Computed values

Crystal	Functional	Remark	Energy of adsorption from the free atom (negative for stable adsorption) [eV]
isolated Al adatom on one pseudomorphic Al layer grown on Cu(111)	r²SCAN+rVV10	this method missed its lab check on metal adatoms; the adatom is metastable, as it's lower once it enters or rearranges the surface; the adatom is partly embedded, or the surface buckles under it; the added element's arrangement is assumed	-3.033
Mo/Ru(0001) (single Mo adatom, 0.25 ML O)	RPBE	the same calculation in r2SCAN+rVV10 missed its lab check on metal adatoms; a lower site may have been missed; the adatom is metastable, as it's lower once it enters or rearranges the surface; the added element's arrangement is assumed	-5.444